Simulation summary

Calculations on YPtGe2 in Immm, no. 71 (r2SCAN-relaxed structure, a < b < c) with DFT-HSE06 yield an a-axis ρ₀λ figure of merit in the constant-mean-free-path approximation of 18.5 ×10⁻¹⁶ Ω m², a b-axis ρ₀λ figure of merit in the constant-mean-free-path approximation of 45.1 ×10⁻¹⁶ Ω m², a ρ₀λ product along c (constant mean free path approximation) of 26.7 ×10⁻¹⁶ Ω m² and a ρλ (constant λ, from direction-averaged σ) of 26.4 ×10⁻¹⁶ Ω m².